PET-OMat-S (machine-learned potential) run on WGa12 (Im-3) finished: shear modulus (VRH average) = 24.38 GPa, E_VRH = 63.12 GPa, C11 = 77.40 GPa, C12 = 37.97 GPa, C44 = 28.11 GPa, Poisson's ratio (Voigt–Reuss–Hill average) = 0.294
SevenNet-0 (machine-learned potential) run on La2OSeF2 (R-3m) finished: shear modulus (VRH average) = 34.65 GPa, E_VRH = 90.84 GPa, C11 = 143.2 GPa, C12 = 76.09 GPa, C13 = 45.27 GPa, C33 = 114.3 GPa
DFT (r2SCAN) run on cadmium dolomite (MgCdC₂O₆) finished: shear modulus (VRH average) = 52.57 GPa, E_VRH = 136.7 GPa, C11 = 237.9 GPa, C12 = 90.61 GPa, C13 = 74.52 GPa
GFN1-xTB (tight binding) run on tetragonal Cu1 Nb8 (I4/mmm) finished: shear modulus (VRH average) = 25.84 GPa, E_VRH = 70.84 GPa, C11 = 104.9 GPa, C12 = 87.76 GPa, C13 = 78.47 GPa, C33 = 122.9 GPa